First-principles data

At the HSE06+D3 level, rhombohedral CdAt2 (#166) (under 1.5 GPa pressure) shows an average volume per atom of 37 Å^3/atom.
According to HISS, CrZnAl2 (I-4m2) has an isotropic Poisson ratio (VRH) of 0.211, a longitudinal wave velocity of the polycrystalline aggregate of 7.166 km s⁻¹, a transverse sound velocity v_t of the polycrystalline aggregate of 4.337 km s⁻¹ and a Θ_D (elastic) of 602.7 K.
At the r2SCAN meta-GGA level, tetragonal ordered Cs0.5Rb0.5BrF (#107) (under 1 GPa pressure) (remark: without LO-TO splitting) shows a top zone-centre optical mode of 290 cm^-1.
According to OFR2, tetragonal ordered TiPtNiIn0.5Al0.5 (#115) (uniaxial [001] strain of +1%) has a D(E) averaged from about 0.2 eV below to about 0.2 eV above E_F of 0.801 states/eV per atom.
At the r²SCAN+SOC level, rhombohedral intermetallic MgRh5 (#155) shows a calculated energy gap of 0.0 eV.
According to EAM (force field), δ-Al3Pd2 (under biaxial strain of +1% in the (11-20) plane) has a lowest ω_opt(Γ) (< 0 if imaginary) of 88.68 cm^-1.
According to AM05, monoclinic HfSn5Se12 (hafnium tin selenide) (#5) (remark: doubtful: it includes the strain energy of another functional's geometry) has a mixing energy relative to SnSe2 and HfSe2 in the Fdd2 structure of 43.94 meV per atom.
At the DD-r²SCANH level, monoclinic Sn2TeSe4S2 (#5) shows a calculated energy gap of 1.0 eV.
According to GGA-PBEsol, orthorhombic intermetallic Ta2NbWCu2 (#65) has an average volume per atom of 15 Å^3/atom.
According to r2SCAN meta-GGA, HgGa4As4S (R3m) has a calculated energy gap of 0.7 eV.
According to GGA-PBEsol, MoZn2Al (P4/mmm) (+1.5% shear strain between [100] and [001]) (remark: without LO-TO splitting) has a top zone-centre optical mode of 340 cm^-1.
According to HSE06 hybrid DFT, rhombohedral intermetallic RhPt (#166) has an average volume per atom of 14 Å^3/atom.
At the HSE12s level, CuSn2GaO4 (C2/m) (+2% uniaxial strain along [001]) shows a calculated energy gap of 2.0 eV.
At the MS-B86bl level, trigonal ordered TiMoS2.5Te1.5 (#156) (remark: doubtful: it includes the strain energy of another functional's geometry) shows a heat of formation of -0.7 eV per atom.
At the MACE-MPA-0 (machine-learned potential) level, rhombohedral MoK3O3F3 (#146) shows a VRH shear modulus G of 13.76 GPa, a VRH Young's modulus of 34.74 GPa, an elastic stiffness coefficient c11 of 48.16 GPa, an elastic stiffness coefficient c12 of 19.78 GPa, an elastic stiffness coefficient c13 of 14.23 GPa and an elastic stiffness coefficient c33 of 32.45 GPa.
At the PET-MAD-S 1.6 (machine-learned potential) level, tetragonal ordered Mo0.5W1.5Ta (#123) shows a heat of formation of -0.1 eV per atom.
At the r2SCAN meta-GGA level, hexagonal cuprous cyanide (#183) (remark: doubtful: it includes the strain energy of another functional's geometry) shows a heat of formation of 0.3 eV per atom. Experimentally, CuCN (phase not stated) has a formation enthalpy of 95.1 kJ/mol (298.15 K).
According to MS-B86bl, TiTaNbC3 (P-3m1) has an average volume per atom of 11 Å^3/atom.
At the PET-OMAD-S (machine-learned potential) level, CsCd4As3 (P4/mmm) (remark: without LO-TO splitting) shows a top zone-centre optical mode of 178 cm^-1.
At the r2SCAN meta-GGA level, orthorhombic BaCaCdTe3 (barium calcium cadmium telluride) (#63) shows a heat of formation of -1.5 eV per atom.
According to r2SCAN meta-GGA, tetragonal ordered Mg0.5Zn0.5Pd (#123) has an average volume per atom of 15 Å^3/atom.
At the r2SCAN meta-GGA level, Sr2SiF8 (C2/m) shows a low-frequency dielectric constant of 6.
At the WC level, trigonal intermetallic Sc3PtZn2 (#164) shows a calculated energy gap of 0.0 eV.
At the SOGGA level, Mg3Cd2Se5 (R-3m) shows a heat of formation of -0.9 eV per atom.